Computed values

| Crystal | System | Theory | Electronic density of states near the Fermi level (within about 0.4 eV) [states/eV per atom] |
|---|---|---|---|
| alpha-Pa | $\mathrm{Sc_{Pa}}$, 1 of 32 replaced | HSE06 | 1.397 |